First-principles data

Task: estimate the DFT-r2SCAN result for Ru2PtAl3 (Cmmm, No. 65).
Answer: lattice constant a 4.188 Å, lattice constant b 12.60 Å, lattice constant c 3.064 Å, density 9.822 g/cm³, mean distance to the nearest neighbour 2.570 Å and shortest distance between two atoms 2.558 Å

Task: estimate the r2SCAN+D3(BJ) result for InGaSe2 (Pmma, No. 51).
Answer: lattice constant a 16.68 Å, lattice constant b 3.886 Å and lattice constant c 6.766 Å